Within WC, a 2D sheet of Nb₃SnSe₆S₂ (remark: doubtful: it includes the strain energy of another functional's geometry) is found to have an energy of mixing from Nb3SnS8 and Nb3SnSe8 as such sheets of 9.745 meV/atom.